First-principles data

[r²SCAN with HSE06 band edges] tetragonal Ga2BiS4 (P4/nnc, tetragonal), Ga vacancy defect, site 4d at 0.25 0.75 0 (remark: further charges may be stable): (+/3+) defect level above the top of the valence band = 0.54 eV, (+/3+) defect level below the bottom of the conduction band = 2.76 eV, (-/+) defect level above the top of the valence band = 0.86 eV, (-/+) defect level below the bottom of the conduction band = 2.44 eV, (3-/-) defect level above the top of the valence band = 1.52 eV, (3-/-) defect level below the bottom of the conduction band = 1.78 eV
[r2SCAN] 4H-carborundum (P63mc, hexagonal), silicon divacancy (remark: v_Si–v_Si(-2) can rearrange into a lower defect; v_Si can rearrange into a lower defect): binding energy of the complex (Vac_Si (q = -1) + Vac_Si (q = -1) -> (Vac_Si–Vac_Si) (q = -2), energy cost of separating the pair) = -0.74 eV
[r2SCAN] tetragonal ScGeSe (102) (P4/nmm, tetragonal), terminated by Sc over Ge: surface energy σ = 0.54 J/m^2
[r2SCAN] trigonal Al4Ti8CN3 (10-10) (P-3m1, trigonal), terminated by 2 Al (out of Ti4Al2) over 4 Ti (out of Ti4Al2) and CN3: vacuum work function = 4.00 eV